Calculated properties

Co2ZnSi (Fm-3m) by r2SCAN+rVV10 (remark: doubtful: it includes the strain energy of another functional's geometry) => formation energy per atom -0.3 eV atom⁻¹
LuCuCoP₂ (I-4m2) by DFT (r2SCAN) => formation energy per atom -0.8 eV atom⁻¹
Ga₂Al₂AsSb₃ (Cm) by DFT (r2SCAN) => formation energy per atom -0.3 eV atom⁻¹
Na₂TcI₆ (R-3) by hybrid DFT (HSE06) (remark: doubtful: it includes the strain energy of another functional's geometry) => formation energy per atom -0.6 eV atom⁻¹